DFT results

MgBi2Te4 in R-3m
functional: rVV10
bulk modulus K: 35 GPa

(100) TiRhSi surface in Pnma, slab thickness = 12.4 Å
functional: HSE
E_vac − EF: 3.33 eV

Sb4SiS8 in F-43m
functional: r²SCAN
lowest photon energy hν with α ≥ 10 μm⁻¹: 2.154 eV
optical reflectance for 589 nm light: 35.69 %
refractive index at 589 nm: 3.918
Im(ñ) at 589 nm: 0.427
refractive index at 193 nm: 1.281
Im(ñ) at 193 nm: 2.018

Hf3ZrC2Sn2 in P3m1
functional: r²SCAN
DOS within ~0.2 eV of EF: 0.363 states/eV per atom

tellurium(IV) oxide in P2_12_12_1, point defect Mn_{Te}, sublattice concentration 1/8
functional: r²SCAN
lattice parameter a: 4.385 angstrom
lattice constant b: 4.956 angstrom
c lattice constant: 8.610 angstrom
average bond length at the dopant site (4 nearest neighbors): 1.785 angstrom
ΔV_atom/V_atom: -0.655 %

PdSnF6 in P-31c, point defect Bi_{Pd}, with 25% bismuth
functional: optPBE-vdW
remark: doubtful: the average over energy may be far from the value at the Fermi level itself, and can even change the other way
DOS within ~0.4 eV of EF: 0.482 states/eV per atom

In2Au2Sn in P-3m1
functional: r²SCAN
mean atomic volume: 23.8 Å³/atom

Cd2Ge2PAs3 in C2
functional: GGA-PBEsol
formation enthalpy: -0.06 eV atom⁻¹

ZrPtGe in Pnma, (010) surface, 7.9 Å film
functional: GGA-PBEsol
E_surf: 2.24 J/m2

HfRuPdGa in I-4m2, neutral point defect V_{Ga}, 32-atom cell, μi = μi(pure element)
functional: HSE
remark: doubtful: it includes the strain energy of another functional's geometry
energy of formation: 3.14 eV

ordered BaIn3.5Al0.5 in P-4m2, neutral point defect H_{i}, 40-atom cell, μi = μi(pure element)
functional: MS-PBEl
remark: doubtful: it includes the strain energy of another functional's geometry
energy of formation: 0.40 eV

Zr4HfTaMo2C8 in C2/m
functional: r²SCAN
mean atomic volume: 11.9 Å³/atom

Ta6AlGe in Pm-3, point defect As_{Ge}, sublattice concentration 1/4
functional: TM
remark: doubtful: it includes the strain energy of another functional's geometry
substitution energy: -0.09 eV

FrAgSnCl6 in P312
functional: GGA-PBEsol
elastic stiffness constant C44: 5.77 GPa
highest zone-center phonon frequency of the computed cell: 288.4 1/cm
Poisson's ratio νH in the Hill approximation: 0.369
polycrystalline longitudinal sound velocity: 2.377 km/s
polycrystalline transverse sound velocity: 1.084 km/s
ΘD (elastic): 112.0 K

CuAuSn in F-43m, (110) surface, 6.4 Å film
functional: r2SCAN+SOC
remark: doubtful
DOS within ~0.2 eV of EF: 0.363 states/eV per atom

orthorhombic Cu3AsS4, point defect Hg_{Cu} (site 1 of 2), sublattice concentration 1/12
functional: optB88-vdW
remark: doubtful: it includes the strain energy of another functional's geometry
substitution energy: 0.32 eV

Ag4Cu3Ni2 in C2/m
functional: PBEsol+DMFT
largest paramagnetic-state d-shell local moment at long times: 0.239 Bohr magnetons
maximum equal-time d-shell moment: 0.982 Bohr magnetons
quasiparticle mass enhancement 1/Z: 1.655

CaGeTe2 in Pm, point defect B_{Ge}, sublattice concentration 1/8
functional: r²SCAN
theoretical maximum bandgap in the neighbourhood of the Fermi energy: 0.569 eV
theoretical HOMO-LUMO gap: 0.294 eV

Y8SiTe3Se3 in R-3m, neutral point defect Si_{i}, 30-site supercell
functional: r2SCAN+SOC
DOS within ~0.4 eV of EF: 0.404 states/eV per atom

MgZnCdS2Se in Cc
functional: mTASK
effective mass of electrons: 0.29 mₑ

Zr3PtPd2Al3 in P-62m, (10-10) surface, 6.0 Å film
functional: HSE
E_vac − EF: 3.44 eV

Zr5TaRu8AlGa in P2/m
functional: HSE
formation enthalpy: -0.90 eV atom⁻¹

SrPtO3 in Cmcm
functional: HISS+SOC
theoretical minimum direct band gap: 3.800 eV

(100) RuIr2Co surface in I4/mmm, slab thickness = 3.7 Å
functional: GGA-PBEsol
E_vac − EF: 5.37 eV